Compound & Space group & System & Method & Remark & Result \\
\hline
rutile TiO2 supercell (8 formula units) with 1 Hf substituting for Ti & - & fully strained epitaxial (101) film on MoO2, P1 phase & GGA-PBEsol & not checked against measurements; for one orientation of the dopants & ω_min of the optical phonons at Γ (24-atom cell, nonanalytic term excluded) 54 cm-1; highest optical phonon frequency at q = 0 (24-atom cell, no non-analytical correction) 772 cm-1 \\
C54 TiSi2 & Fddd, no. 70 & defect pair of a Si vacancy defect and a Ge-for-Si substitution, lowest-energy state along the hop path & r²SCAN & a rival form or path lies close; not checked against measurements & P_min, lowest principal value of the elastic dipole tensor Pij (P > 0 for expansion) 0.8 eV; second-largest principal component of the elastic dipole tensor (positive if the defect expands the lattice) 1.2 eV; largest eigenvalue of the defect force-dipole tensor (positive when the defect expands the lattice) 3.9 eV \\
gaseous InH(NH3) & - & name: amminehydridoindium & ωB97M-V//ωB97X-D3(BJ) & - & energy of the relaxed cation relative to the cation at the neutral geometry -0.27 eV \\
hydroxylated monoclinic HfO2(-111), with 2.3 terminal OH and 2.3 bridging OH per nm² & - & reaction (O)2HfCl2* + H2O → (O)2HfCl(OH)* + HCl (co-reactant's ligand exchange; following O-H* + HfCl4 → O-HfCl3* + HCl and then O-H* + O-HfCl3* → (O)2HfCl2* + HCl; the grafted Hf is bonded to two O of the surface), 1.31 nm² cell & RPBE//r2SCAN+rVV10 & r2SCAN+rVV10 missed its lab check on barriers; a higher saddle may lie on the way; the products lie above the transition state; the reference surface relaxed to a lower form; the saddle covers only part of the step & activation barrier from the adsorbed state 1.04 eV; transition-state energy relative to the separated reactants 0.18 eV; Ea,overall incl. desorption (largest energy increase from any state to a later one) 1.30 eV \\
gas-phase ion-pair formation e⁻ + SnMe3(NCO) → SnMe2(NCO)⁺ + CH3⁻ + e⁻ & - & - & B2GP-PLYP-D3(BJ)//ωB97X-D3(BJ) & not checked against measurements & Eth (thermochemical, 0 K) 9.88 eV \\
isolated CO molecule on unsupported graphene with a V6 pore (one hexagon removed) lined by 6 O atoms in place of C & - & - & HSE06-D3(BJ) on r2SCAN+rVV10 geometries & r2SCAN+rVV10 missed its lab check on the few such cases measured; partly strain, at r2SCAN+rVV10's lattice constant & energy at the top of the permeation barrier, measured from the gas-phase level 0.080 eV; diffusion barrier through the sheet, starting from the physisorption site 0.229 eV \\
a rearranged form of amorphous SiO2 with OH, after adsorbing 2.8 HCl per nm² & - & 1.45 nm² cell & r2SCAN+rVV10 & a rebuilt layer, which a real surface needn't reach; one patch of a glass that a learned potential made & back bonds broken per computational cell 1 \\
heavily Sn-doped 4H-SiC (P6_3mc) with 6.25% substitution on the C sublattice (3.0×10²¹ cm⁻³) & - & ordered array of neutral impurities on hexagonal (h) sites, 4 nearest-neighbor Si, pure host's r2SCAN lattice, local symmetry 3m, spin-orbit coupling neglected & r²SCAN & not checked against measurements; another form is close in energy, and other methods may prefer it; the doped cell is a semimetal & conduction band velocity normalized to the undoped band's at the level one electron per dopant would reach (corrected for the dopant array's band folding) 0.94; Bloch character of the unfolded conduction band at the filling level for one electron per dopant atom 75 %; Sn character of the conduction band at the Fermi level corresponding to one electron per dopant 5.2 %; contribution of the replaced host atom to the conduction band before doping, at the Fermi level for one electron per dopant 1.5 % \\
O vacancy holding two H in amorphous Ga2O3 & - & averaged across sites & HSE06 + transition-state theory with r2SCAN prefactors & a learned potential made the glass; not checked against measurements & base-10 logarithm of the transition-state-theory rate (per second) of the lowest-barrier H hop between metal neighbors, q = 0, 100 °C 1.2; base-10 logarithm of the transition-state-theory rate (per second) of the lowest-barrier H hop between metal neighbors, q = 0, 250 °C 4.6; base-10 logarithm of the transition-state-theory rate (per second) of the lowest-barrier H hop between metal neighbors, q = 0, 400 °C 6.5 \\
bare Mo(110) versus amorphous SiO2 with 4.1 OH per nm² & - & initial uptake of MoOCl4 after the inhibitor 3-hexyne (100 Pa; a layer with a one-molecule gap in each cell wherever it stays), precursor at 10 Pa & transition-state theory on rev-vdW-DF2//r2SCAN+rVV10 (no better than guessing on published processes) & this method missed its lab check on sticking probabilities; first steps on ideal surfaces, not a film's selectivity; one patch of a glass that a learned potential made; the slab has a lower form; this approach missed its lab check on selectivity; uptake on Mo(110) may be too high & log10 uptake rate on Mo(110) minus log10 uptake rate on SiO2 at 250 °C 2.3; log10 uptake rate on Mo(110) minus log10 uptake rate on SiO2 at 400 °C 2.9; log10 uptake rate on Mo(110) minus log10 uptake rate on SiO2 at 550 °C 3.2 \\
cyclo[CH(SiCl3)CHCHCHCH] on Si-terminated tetragonal MoSi2(112) & - & - & rev-vdW-DF2 & this method missed its lab check on binding energies & harmonic ΔG_ads at 200 °C, 10 Pa -0.40 eV; harmonic ΔG_ads at 300 °C, 10 Pa -0.09 eV; harmonic ΔG_ads at 400 °C, 10 Pa 0.22 eV \\
the reaction Ti(CH3CH(CH2)CH3)(CH3)Cl2* → Ti(CH3)Cl2* + CH3CH(CH2)CH3* on Al-terminated γ-TiAl(110) & - & - & r2SCAN+rVV10//rev-vdW-DF2 & the same calculation in rev-vdW-DF2 missed its lab check; the saddle has no imaginary mode on a rigid slab; the energy of spin polarization is rev-vdW-DF2's; the slab's lower magnetic state isn't used & ETS − EIS, with the adsorbed reactant as initial state 0.69 eV \\
non-crystalline silicon oxycarbide containing 9 atom % C but no H (simulation cell Si42C10O64) & - & reaction Si-O + NH3 → Si-NH2 + H-O of one molecule with one Si-O bond, at one 1.68 Å bond selected for low transition-state and product energies, attacked Si coordinated by 3 O and 1 C, leaving O by 2 Si, Si–O–Si angle 125° & PBE0-D3(BJ) on r2SCAN+rVV10 geometries & not checked against measurements; the glass is a bond-switching model & insertion energy of the intact molecule from the gas phase to a site beside the bond in the empty glass -0.88 eV \\
atomic iodine adsorbed as a layer on Al-terminated Al3Ti(110) & - & 1.4 nm² of surface per periodic cell & r2SCAN+rVV10//rev-vdW-DF2 & not checked against measurements; the surface itself rearranges & E_f per adsorbate at 8.6 nm⁻² (average, referenced to I2(g)) -1.28 eV \\
Ga0.75Sc0.25N (wurtzite), Lu content 8.33% of cation sites & - & unstressed, disorder represented by a single Ga32Sc12Lu4N48 quasirandom cell & LDA & not checked against measurements & electromechanical coupling factor kt² 12.7 % \\
amorphous In-Ga-Zn-O (In:Ga:Zn = 1:1:4) & - & O atom (bonded to 1 In and 3 Zn; 2.95 Å from the defect) at an O vacancy (charge +2; the missing O was bonded to 2 In and 2 Zn; nearest metals Zn at 2.4 Å, In at 2.4 Å, In at 2.4 Å, Zn at 2.9 Å and Zn at 3.4 Å) & r²SCAN & such values missed their lab check; a learned potential made the glass & nuclear quadrupole coupling constant C_Q of ¹⁷O 2.28 MHz; electric-field-gradient (EFG) asymmetry η 0.66 \\
initially bare α-Al2O3(0001), after adsorbing 7.3 HCl per nm² & - & removal of one surface atom as H2O(g), 1.37 nm² cell & RPBE//r2SCAN+rVV10 & not checked against measurements; a rebuilt layer, which a real surface needn't reach; an upper bound & energy of removal at the most favourable site found, using surface ligands where any are needed 1.57 eV \\
amorphous oxide of In and Zn in the atomic ratio 5:1 & - & In atom (bonded to 6 O; 3.04 Å from the defect) at interstitial H (charge -1; as H on metal; nearest metals In at 1.8 Å, In at 2.6 Å, In at 2.7 Å, In at 3.0 Å and In at 3.1 Å) & LAK on r2SCAN geometries & such values missed their lab check, which had only other elements; a learned potential made the glass; usually not the lowest form at this charge & nuclear quadrupole interaction constant C_Q(¹¹⁵In) -182 MHz \\
fcc Al Σ9[1-10](552)/(-1-12) ATGB & - & - & PBEsol + Landauer transport & the same calculation in r2SCAN missed its lab check & RA product 0.364 fΩ m²; mean reflection coefficient for electrons arriving from the (552) grain 34.2 %; mean reflection coefficient for electrons arriving from the (-1-12) grain 35.8 %; areal Landauer conductance 0.9607 ×10¹⁵ S/m² \\
HBr on H-precovered Ru(0001) at one monolayer, H in fcc hollows & - & intact molecule, surface coverage 0.99 nm^-2 & r2SCAN+rVV10 & - & minimum nonbonded H(ads)···Ru(surf) distance 2.69 angstrom; largest change in d(Br–H) from the free to the adsorbed molecule 0.014 angstrom \\
HfF4(ads) on bare monoclinic-phase WO3(001) & - & intact molecule, surface coverage 0.92 nm^-2 & r2SCAN+rVV10 in VASP & not checked against measurements; partly dissociated, with a bond stretched by over 18% & adsorbate binding energy Eb (more negative = stronger binding) -2.10 eV \\
amorphous In-Ga oxide (In:Ga = 1:2) & - & O atom (bonded to 2 In and 1 Ga; to 2 In and 2 Ga without the defect; 3.52 Å from the defect) at an O vacancy holding one H (charge -1; as H on metal; the missing O was bonded to 4 In; nearest metals In at 2.0 Å, In at 2.1 Å, In at 2.2 Å, In at 2.8 Å and Ga at 3.3 Å) & r²SCAN & such values missed their lab check; a learned potential made the glass; metals trap two of the electrons, and in HSE06 such forms are almost never as stable as charge +1 & nuclear quadrupole coupling constant C_Q of ¹⁷O 5.01 MHz; electric-field-gradient (EFG) asymmetry η 0.46 \\
two-atom system of uncharged Y and Lu in free space & - & lowest electronic state found, relative to the separated-atom limit & scalar-relativistic MP2 & not checked against measurements & interatomic potential at 0.4 Å 6418.5 eV; interatomic potential at 0.45 Å 4525.1 eV; interatomic potential at 0.6 Å 1679.1 eV; interatomic potential at 0.7 Å 943.5 eV; interatomic potential at 0.8 Å 563.3 eV; interatomic potential at 0.9 Å 345.7 eV \\
interstitial H near the interface of SiO2 on Si(001) under 1.5% biaxial compression & - & 8.3 Å into the Si from interface 1, bonded to 2 Si at charge +1, bonded to 1 Si at charge -1 & r²SCAN & one site in one model; the same calculation in HSE06 missed its lab check & effective correlation energy U (negative for negative-U behavior), charge state 0 -0.08 eV \\